baddeleyite-type hafnium oxide, N-Si pair (NO–SiHf), charge -1, on the O site with 4 Hf at 2.14 to 2.25 Å, atom: Hf with 6 O at 2.07 to 2.27 Å and 1 N at 2.30 Å, 2.3 Å from the defect / r2SCAN meta-GGA / ground-state Bader charge of Hf 2.63 e / Hf Bader charge variation ΔQ with respect to the perfect lattice -0.02 e